| crystal | space group | functional | result |
|---|---|---|---|
| chalcopyrite CdSiSb2 | - | GGA-PBEsol | C33 68.28 GPa; C44 32.63 GPa; Hill-averaged Poisson ratio 0.295; aggregate compressional wave velocity VP 3.949 km/s; aggregate shear-wave velocity VS 2.128 km/s; Debye temperature from elastic constants 228.3 K |
| InLaCuGa2 intermetallic | #119 | GGA-PBEsol | C33 142.7 GPa; C44 57.68 GPa; direction-averaged Drude plasma frequency 4.245 eV; in-plane Drude plasma frequency 4.397 eV; free-carrier plasma energy in the c direction 3.924 eV; orientationally averaged ρλ figure of merit 19.85 10⁻¹⁶ Ω m² |
| Rb2AsF5 | I4mm | LDA | C33 37.92 GPa; C44 10.01 GPa; Hill-averaged Poisson ratio 0.324; aggregate compressional wave velocity VP 3.048 km/s; aggregate shear-wave velocity VS 1.554 km/s; Debye temperature from elastic constants 200.0 K |
| K4ZnSb2 (potassium zinc antimonide) | #166 | GGA-PBEsol | C33 34.59 GPa; C44 2.64 GPa; Hill-averaged Poisson ratio 0.313; aggregate compressional wave velocity VP 2.833 km/s; aggregate shear-wave velocity VS 1.478 km/s; Debye temperature from elastic constants 142.1 K |
| TiRhGa intermetallic | #194 | GGA-PBEsol | C33 320.4 GPa; C44 34.24 GPa; direction-averaged Drude plasma frequency 4.871 eV; in-plane Drude plasma frequency 4.438 eV; free-carrier plasma energy in the c direction 5.639 eV; orientationally averaged ρλ figure of merit 10.24 10⁻¹⁶ Ω m² |
| Ca2ZnNSb | #123 | HSE | C33 136.8 GPa; C44 62.96 GPa; Hill-averaged Poisson ratio 0.208; aggregate compressional wave velocity VP 5.409 km/s; aggregate shear-wave velocity VS 3.285 km/s; Debye temperature from elastic constants 397.2 K |
| Pb4Si3C | #156 | LDA | C33 137.1 GPa; C44 28.33 GPa; Hill-averaged Poisson ratio 0.268; aggregate compressional wave velocity VP 3.725 km/s; aggregate shear-wave velocity VS 2.098 km/s; Debye temperature from elastic constants 237.8 K |
| chalcopyrite beryllium silicon nitride | - | r²SCAN | C33 424.4 GPa; C44 255.2 GPa; Hill-averaged Poisson ratio 0.187; aggregate compressional wave velocity VP 12.25 km/s; aggregate shear-wave velocity VS 7.602 km/s; Debye temperature from elastic constants 1230 K |
| LaNi2Ga | P63/mmc | GGA-PBEsol | C33 128.2 GPa; C44 24.97 GPa; Hill-averaged Poisson ratio 0.319; aggregate compressional wave velocity VP 4.329 km/s; aggregate shear-wave velocity VS 2.231 km/s; Debye temperature from elastic constants 285.4 K |
| Cs2ZnF4 (cesium zinc fluoride) | #139 | HSE | C33 39.96 GPa; C44 9.39 GPa; Hill-averaged Poisson ratio 0.294; aggregate compressional wave velocity VP 3.102 km/s; aggregate shear-wave velocity VS 1.676 km/s; Debye temperature from elastic constants 207.3 K |
| HfMoS3Te | #156 | rVV10 | C33 48.52 GPa; C44 9.54 GPa; Hill-averaged Poisson ratio 0.252 |
| MoAlB4 (molybdenum aluminum boride) | #191 | GGA-PBEsol | C33 435.9 GPa; C44 77.66 GPa; Hill-averaged Poisson ratio 0.251; aggregate compressional wave velocity VP 8.947 km/s; aggregate shear-wave velocity VS 5.158 km/s; Debye temperature from elastic constants 834.4 K |